First-principles data

crystal; symmetry; functional; current spin polarization P (majority minus minority) [%]; lowest Drude plasma frequency in any crystal direction [eV]; largest principal value of the plasma frequency tensor [eV]; ρ × λ [10⁻¹⁶ Ω m²]; minimum ρλ over the transport axes [10⁻¹⁶ Ω m²]; ρλ figure of merit along the least favorable axis [10⁻¹⁶ Ω m²]
GaIrSr2; Amm2; r²SCAN; 0.00; 2.00; 3.63; 29.7; 22.0; 51.0